One impact of a neutral 4 eV Xe atom on bare Pt(111) (incident at 45° from the normal, on a line that passes 1.69 Å from Pt at the top and 0.41 Å from Pt at the top, slab at 0 K) was studied in r²SCAN molecular dynamics (remark: not checked against measurements; one trajectory, not a mean), where its final translational energy E_f of scattered Xe equals 2.73 eV, its E_f/E_i of the scattered Xe equals 68.3 %, its Xe reflection angle (from the surface normal) equals 64 deg and its change in flight direction of the Xe projectile on reflection equals 71 deg.